Calculated properties

| formula | space group | system | functional | remark | result |
|---|---|---|---|---|---|
| hexagonal Mn3Sn | - | dilute-limit Ta incorporation | r²SCAN | it replaces Mn; with a chemical potential of 0.0 eV for the replaced atom | heat of solution from its element 0.17 eV |
| wollastonite (CaSiO3) | P-1 | Li on Ca's site, site 2i at 0.03 0.25 0.01, in the growth that favours it most | r2SCAN with HSE06 band edges | further charges may be stable | formation energy with Fermi level in mid gap 0.39 eV |
| FeO | C2/c | - | r2SCAN+U | - | magnetic moment 0.00 μB per atom |
| AlCu7 | Fm-3m | neutral vacancy on the Al sublattice, Al-rich regime | r²SCAN | - | formation energy 1.98 eV |
| Cu2GeTeS2 | Imm2 | (110) surface, ending in half a plane of Te over Cu | r²SCAN | - | work function 5.46 eV |
| Cu2HgIn2S5 | Cm | vacancy on the In sublattice, at (0.79, 0, 0.81) on Wyckoff site 2a, growth optimized to form this defect | r2SCAN with HSE06 band edges | further charges may be stable | formation energy with Fermi level at valence band top (charge -1) 2.42 eV; formation energy with Fermi level at valence band top (charge -2) 2.58 eV; formation energy with Fermi level at valence band top (charge -3) 3.08 eV |
| Nb2O4Sr | Pbcm | N at the O position, atomic position 8e: 0.01, 0.14, 0.5 | r2SCAN with HSE06 band edges | - | transition level above valence band (0/-1) 0.07 eV; transition level below conduction band (0/-1) 1.82 eV |
| Ru2O5 | C2/c | (001) surface, ending in O over O | r²SCAN | - | tensile surface stress averaged over directions 1.0 N/m |